First-principles data

Formula & System & Functional & Remark & O 1s BE shift (initial state only) vs. mean O BE of the defect-free film [eV] & Initial-state O 1s core-level shift (CLS) from the same atom's binding energy in the pristine structure [eV] \\
\hline
amorphous InGaZnO$_4$ & O atom (bonded to 2 In and 1 Zn; 3.60 Å from the defect) at interstitial H (charge -1; as a hydroxyl; nearest metals Zn at 2.2 Å, Zn at 2.4 Å, In at 2.8 Å, Ga at 2.9 Å and Zn at 3.1 Å) & r²SCAN & not checked against measurements; a learned potential made the glass; metals trap two of the electrons, and in HSE06 such forms are almost never as stable as charge +1; includes a lasting rearrangement of the glass; without the cell's charged background, about 0.2 eV higher per unit of positive charge; with the core hole its sign may differ & -0.60 & 0.02 \\